Calculated properties

DFT (r2SCAN) predicts that SrSnF4 (P4/mmm, #123) has a volume of 16 Å³ per atom.